- reaction Ir(cod)Cp(g) + 13 (CH3)2NNH2(g) → Ir(s) + 13 CH3NCH2(g) + 13 HCN(g) + 43/2 H2(g), cod: 1,5-cyclooctadiene: ωB97M(2) with measured sublimation enthalpies (remark: the same calculation in ωB97M-V missed its lab check) change in enthalpy on reaction, ΔH, at 298 K 17.41 eV
- a free-standing (011) film of 8 cation layers cut from monoclinic (P21/c) HfO2, with 3 × (O added as a peroxide) on each face per 37 Å² cell: r²SCAN on r²SCAN+rVV10 geometries (remark: not checked against measurements) surface energy γ (mean of both faces, relative to the crystal and free O2 at 0 K) 2.54 J/m², ΔE vs. bulk m-phase (P21/c) and free O$_2$ at 0 K 738.2 meV per cation, oxygen adsorption energy E$_{ads}$ per adatom in the peroxo configuration, with respect to the clean film and O$_2$ (exothermic if negative) 0.610 eV, magnitude of the vacuum-level offset between the two faces 1.25 eV
- Zn/Ti co-substituted wurtzite Al$_{0.75}$Sc$_{0.25}$N with cation-site fractions of 8.33% Zn and 8.33% Ti, cell and ions relaxed to zero stress, one Al$_{28}$Sc$_{12}$Ti$_4$Zn$_4$N$_{48}$ SQS cell, single ferroelectric domain: PBEsol (remark: not checked against measurements) stiffness coefficient C11 291 GPa, stiffness coefficient C12 146 GPa, stiffness coefficient C13 131 GPa, stiffness coefficient C33 193 GPa, stiffness coefficient C44 90 GPa
- polar orthorhombic ZrO$_2$ (space group 29) with cation-site Sc at 6.25% and compensating O vacancies on 1.56% of the O sublattice, -2% biaxially strained (111) film, disorder represented by a single Zr$_{30}$Sc$_2$O$_{63}$ SQS, concerted polarization flip via Pbcm as the oxygens pass between cations from one side of their plane to the other: r²SCAN+rVV10 (remark: this method missed its lab check; real films switch at far lower fields) forward intrinsic coercive field (maximum-slope estimate from the switching path) 13.8 MV/cm, backward-switching intrinsic E$_c$, from the steepest gradient of the energy–polarization path 13.1 MV/cm
- bare Ti(0001), reaction MoO2Cl2 → MoO2Cl* + Cl* (dissociative adsorption), 1.19 nm² cell: r²SCAN+rVV10 (remark: other bonds change too; r2SCAN+rVV10's magnetism here may be an artefact; the saddle covers only a later part of the step) transition-state interatomic distance of the Mo–Cl bond broken in the reaction 3.80 Å, lower bound on the magnitude of the imaginary frequency at the transition state 94 1/cm
- cubic elemental ruthenium (Fm$\bar{3}$m), O interstitial at the (111) intrinsic stacking fault: r²SCAN (VASP) Bader charge on O at the most stable fault site -0.9 e, d$_{min}$(O–Ru) at the minimum-energy site in the fault 1.921 Å, oxygen Bader net charge away from the fault (bulk-like site) -1.0 e, shortest O–Ru bond length far from the fault 2.058 Å, relaxation volume Ω$_{rel}$ in the bulk-like region distant from the fault 8.9 Å^3
- neutral Cl atom interacting with a neutral Xe atom in vacuum, lowest state found, referenced to the free atoms: scalar-relativistic CCSD(T) (remark: not checked against measurements) pair interaction energy at an interatomic distance of 0.9 Å 256.7 eV, pair interaction energy at an interatomic distance of 1 Å 177.2 eV, pair interaction energy at an interatomic distance of 1.1 Å 123.4 eV, pair interaction energy at an interatomic distance of 1.2 Å 85.25 eV, pair interaction energy at an interatomic distance of 1.3 Å 58.19 eV, pair interaction energy at an interatomic distance of 1.4 Å 39.71 eV
- gas-phase dissociative electron attachment e⁻ + P(tBu)Cl2 → P(tBu)Cl + Cl⁻: B2GP-PLYP-D3(BJ)//ωB97X-D3(BJ) (remark: not checked against measurements) thermodynamic threshold energy at 0 K -0.10 eV
- F-terminated α-cristobalite SiO$_2$(101) (4.9 F nm⁻²), etch step (*O)SiF3 + CHF3(g) → *OCHF2 + SiF4(g) (CHF3 breaking the last Si-O back bond; once the site has reacted with 2 HF), periodic slab with a lateral area of 1.63 nm²: HSE06-D3(BJ)//r²SCAN+rVV10 with a CCSD(T) cluster correction (remark: not checked against measurements) adsorption energy ΔE$_{ads}$ of the unreacted species (more negative = more strongly bound) -0.16 eV, energy of reaction for infinitely separated reactants and products 0.00 eV, E(adsorbed products) − E(separated reactants) -0.22 eV, energy required to desorb the volatile reaction product 0.23 eV
- a 6-atom Au cluster on graphene, unreacted with the surface: PBEsol (remark: the same calculation in r2SCAN+rVV10 missed its lab check) energy of the heaped or upright form less the flat-lying form -0.13 eV
- pristine (111) facet of Cu, ordered monolayer of the amine C4H11N (R-NH2 → RNH2*, R = butyl): BEEF-vdW on rev-vdW-DF2 geometries (remark: not checked against measurements; a small difference, which magnifies errors) grafting energy per additional molecule between grafting densities of 3.64 and 4.55 nm⁻² (negative = favourable) -0.9 eV
- HCOOH adsorbed on Rh(211): detailed balance with unit sticking on optB88-vdW//rev-vdW-DF2 (remark: the same calculation in rev-vdW-DF2 missed its lab check on binding energies) log₁₀ of the desorption rate coefficient in s⁻¹ at 200 °C 5.7, log₁₀ of the desorption rate coefficient in s⁻¹ at 300 °C 7.5, log₁₀ of the desorption rate coefficient in s⁻¹ at 400 °C 8.7
- the gas-phase reaction SeMe(NMe2) → SeMe + NMe2: a collision-limit estimate on CCSD(T)//PBE0-D3(BJ) (remark: not checked against measurements) common logarithm of an upper bound on the high-pressure-limit rate constant in s⁻¹ at 200 °C -3.6, common logarithm of an upper bound on the high-pressure-limit rate constant in s⁻¹ at 300 °C 0.3, common logarithm of an upper bound on the high-pressure-limit rate constant in s⁻¹ at 400 °C 3.0
- otherwise H-covered 4H-SiC(0001) with bilayer steps, reaction SiH2(g) + CH3* → CH2(SiH3)* (insertion in a surface bond) at a surface C atom at a step's edge, a neighbouring C bears H, 2.62 nm² cell: RPBE//r²SCAN+rVV10 (remark: not checked against measurements; a structure isn't fully relaxed) ΔE$_{TS}$ with reactants at infinite separation as reference 0.73 eV
- gas-phase reaction e + GeH(NH$_2$)$_3$ → Ge(NH$_2$)$_3$ + H⁺ + 2e: ωB97M-V//ωB97X-D3(BJ) (remark: not checked against measurements) thermodynamic threshold energy at 0 K 16.87 eV
- pristine tungsten (100) surface, one impact of a neutral 8 eV He atom, normally incident, aimed 1.18 Å from a top-layer W atom and 1.37 Å from one 1.5 Å deep, substrate temperature 0 K, depths relative to the highest substrate atom, negative above it: r²SCAN molecular dynamics (remark: one trajectory, not a mean) projectile kinetic energy at 23.8 fs 2.29 eV, projectile kinetic energy at 25.9 fs 1.19 eV, projectile kinetic energy at 37.1 fs 3.54 eV, projectile kinetic energy at 45.8 fs 6.01 eV, projectile kinetic energy at 53.2 fs 6.78 eV, projectile kinetic energy at 60.3 fs 6.88 eV
- H-terminated Si(001)-(2×1) apart from the reaction site, with one subsurface As atom directly below the reaction site, reaction Si2H6(g) → SiH3* + SiH3* (dissociative adsorption) at the two atoms of one dimer (bare Si and bare Si), 2.36 nm² slab cell: transition-state theory on HSE06-D3(BJ)//r²SCAN+rVV10 (remark: r2SCAN+rVV10 missed its lab check on barriers; a lower path may exist) log10 r (r in s⁻¹ per free site), from the gas phase at 1 Torr and 400 °C -3.9, log10 r (r in s⁻¹ per free site), from the gas phase at 1 Torr and 600 °C -2.4, log10 r (r in s⁻¹ per free site), from the gas phase at 1 Torr and 800 °C -1.4, log10 r (r in s⁻¹ per free site), from the gas phase at 1 Torr and 1000 °C -0.7, common logarithm of the rate constant in s⁻¹ for the adsorbed reactant to cross the barrier at 400 °C 2.1, common logarithm of the rate constant in s⁻¹ for the adsorbed reactant to cross the barrier at 600 °C 4.5
- PFO(a) → PF(a) + O(a) on the Mo(110) facet: rev-vdW-DF2 (remark: not checked against measurements) reaction energy with each species adsorbed separately -1.46 eV
- hexagonal beryllium monoxide (P6$_3$mc), glide on (10$\bar{1}$0) with slip vector 1/3[$\bar{1}$2$\bar{1}$0], slip between atomic layers 1.54 Å apart, 2% in-plane biaxial tension: LDA on r²SCAN geometries (remark: not checked against measurements) γ$_{us}$ (normal relaxation only) 2818 mJ/m²
- gas-phase reaction PH2(SiH3) → PH + SiH4: ωB97M(2)//PBE0-D3(BJ) (remark: not checked against measurements) 298 K reaction enthalpy 235.4 kJ mol⁻¹
- orthorhombic-phase Hf$_{0.5}$Zr$_{0.5}$O$_2$ layer contacted on both sides by W(001), with oxygen added at 6.0 atoms nm⁻², O atom (bonded to 1 W at 2.05 Å and 2 Zr at 2.14 to 2.19 Å; 2.6 Å from the defect's centre; 2.0 Å into the orthorhombic Hf0.5Zr0.5O2 from the electrode's outer plane that the polarization points towards) at H on O's site (1.1 Å outside the electrode's outer plane that the polarization points towards) in a stack: r²SCAN ΔSCF (remark: atoms' shifts narrowly missed their lab check; one small model of the interface; the stack has a lower, rebuilt form; includes a wider rearrangement of the stack) E$_B$(O 1s, with defect) − E$_B$(O 1s, same atom without defect) 0.44 eV
- p(2×2) asymmetric-dimer reconstruction of clean Si(100), O atom (bonded to C) of intact adsorbed COS, 0.85 nm⁻² coverage: HSE06 ΔSCF on r²SCAN+rVV10 geometries (remark: not checked against measurements; partly dissociated, with a bond stretched by over 18%; less sure, as electrons probably drifted into a level that the hole pulls down) ΔBE(O 1s) vs. O bonded to C in COS(g) -4.18 eV
- amorphous multicomponent oxide with In, Ga and Zn cations in a mole ratio of 1:1:2, Ga atom (with a share of the trapped electrons; neighbours O at 1.85, 1.90 and 1.93 Å; nearest metal Ga at 2.47 Å; 1.4 Å from the defect) at an O vacancy (charge 0; the missing O was bonded to 2 Ga and 1 Zn; nearest metals Ga at 1.4 Å, Ga at 1.4 Å, Zn at 2.1 Å, In at 3.1 Å and Zn at 3.2 Å): LAK on r²SCAN geometries (remark: such values missed their lab check; a learned potential made the glass) ⁷¹Ga QCC (C_Q) -20.4 MHz, EFG asymmetry parameter η 0.29
- an O vacancy near the interface of amorphous HfO2 on amorphous SiO2, 3.1 Å into the amorphous SiO2 from interface 1, at a site bonded to 2 Si: TASK (remark: one site in one model; shallow levels aren't counted) energetically favored charge state with the Fermi level at the top of the valence band of amorphous HfO$_2$ 2 e, stable defect charge for the Fermi level at the bottom of the conduction band of amorphous HfO$_2$ -2 e